Compound  Symmetry  System  Theory  Third-order force as a percentage of the second-order force for classical thermal displacements  Percent of heat-carrying phonon scattering due to four-phonon processes  Percentage of κ_lat carried by phonon coherences
calcium chlorite (Ca(ClO2)2)  #68  600 K  r2SCAN+rVV10  26  18  19
CrTeS  #156  300 K  r2SCAN+rVV10  19  6  1